Ruddlesden-Popper Ba2ZrO4 (space group I4/mmm), Ti substituting for Zr, 1 in 5 by DFT-r2SCAN => substitution energy 0.84 eV
BeHg3Te4 (space group Amm2), Br substituting for Te (next to 1 Be and 3 Hg), 1 in 16 by DFT-HSE06 => substitution energy 0.23 eV
Cd$_3$PCl$_3$ (space group Pm), Al substituting for Cd (site 2 of 3), 1/12 substitution by AM05 (remark: doubtful: it includes the strain energy of another functional's geometry) => substitution energy 0.33 eV
B$_5$P$_3$AsSb (space group R3m), S substituting for P (site 3 of 3), 1/12 substitution by DFT-HSE06 (remark: doubtful: it includes the strain energy of another functional's geometry) => substitution energy 2.01 eV